Calculated properties

Task: estimate the r2SCAN result for GaAlSb2 in C2/m, #12 (remark: doubtful: the k-mesh, or the interpolation on it, may be too coarse).
Answer: density of states within about 0.2 eV of the Fermi level 0.324 states/eV per atom and mean Fermi velocity 10.30 10⁵ m/s

Task: estimate the LDA result for CuGeO2 in P4/nmm (on the lattice of SnGeO2).
Answer: density of states within about 0.2 eV of the Fermi level 0.254 states/eV per atom

Q: What does PBE give for copper in Fd-3m, #227?
A: The density of states within about 0.2 eV of the Fermi level is 0.303 states/eV per atom.

Task: estimate the LDA result for Zr4AgCu in C2/m, #12 (uniaxial strain ε = +1.5% along [010]).
Answer: density of states within about 0.2 eV of the Fermi level 0.675 states/eV per atom

Q: What does PBE give for Mn2SeTe in R3m, #160 (remark: not the ground state; doubtful)?
A: The density of states within about 0.2 eV of the Fermi level is 0.354 states/eV per atom and the spin polarisation near the Fermi level is -38.61 %.

Q: What does PBEsol give for W3Re in Pm-3n, #223 ((001)-plane biaxial strain: -3%)?
A: The density of states within about 0.2 eV of the Fermi level is 0.760 states/eV per atom, the energy relative to the unstrained cell is 66.74 meV/atom and the mean in-plane stress, positive in tension is -24.29 GPa.

Task: estimate the LDA result for CuZnO2 in P3m1.
Answer: density of states within about 0.2 eV of the Fermi level 0.692 states/eV per atom and mean Fermi velocity 2.076 10⁵ m/s

Task: estimate the PBEsol result for cadmium germanium diphosphide in R3m, #160.
Answer: density of states within about 0.2 eV of the Fermi level 0.260 states/eV per atom

Task: estimate the LDA result for Ta2VTiSi4 in Pmm2, #25.
Answer: density of states within about 0.2 eV of the Fermi level 0.462 states/eV per atom

Task: estimate the r2SCAN result for Ir2PtPdSi4 in Pm, #6 (ε_biax = +1.6% in the (001) plane, all other strains zero).
Answer: density of states within about 0.2 eV of the Fermi level 0.152 states/eV per atom, energy relative to the unstrained cell 10.58 meV/atom and mean in-plane stress, positive in tension 6.962 GPa

Q: What does LDA (VWN) give for LaMnCo in Imma, #74?
A: The density of states within about 0.2 eV of the Fermi level is 0.923 states/eV per atom, the spin polarisation near the Fermi level is -8.40 % and the largest spin moment on one atom is 2.647 μB.

Q: What does rSCAN give for TiMo3C4 in P3m1, #156?
A: The density of states within about 0.2 eV of the Fermi level is 0.465 states/eV per atom.